DFT-HSE06 predicts that orthorhombic Y2ZrO5 in Pnma has a calculated band gap of 4.70 eV.
r2SCAN+rVV10 shifted to the HSE06 gap gives orthorhombic MnOSe in Pnma a refractive index at 589 nm (along a) of 4.17, a refractive index at 589 nm (along b) of 5.65 and a refractive index at 589 nm (along c) of 3.52.
DFT-HSE06 gives triclinic NiMn2Fe3(PO4)6 in P1 a calculated band gap of 1.36 eV.
DFT-r2SCAN predicts that tetragonal LaPtSi3 in I4mm has a states at Fermi level with spin-orbit coupling of 0.26 per eV per atom and a cohesive energy with spin-orbit coupling of 5.47 eV/atom.
DFT-r2SCAN predicts that monoclinic Ti4Ir2Zn3 in C2/m has a states at the Fermi level of 0.73 per eV per atom.
r2SCAN+U gives orthorhombic Li5MoBr8 in Cmmm an electron density of states mass of 17 m_e, an effective density of conduction states at 300 K of 1.8e+21 per cm³, a distance to the next conduction band of its spin of 0.00 eV, a hole mass of 22 m_e, a hole density of states mass of 14 m_e and an effective density of valence states at 300 K of 1.4e+21 per cm³.
DFT-r2SCAN predicts that orthorhombic Ba2Cu5Al5 in Amm2 has an elastic constant (C44) of 36.3 GPa, an elastic constant (C55) of 61.3 GPa and an elastic constant (C66) of 40.4 GPa.
r2SCAN+rVV10 gives monoclinic ordered Y2AsTe0.5Se0.5 in P2/m a states at the Fermi level of 0.37 per eV per atom.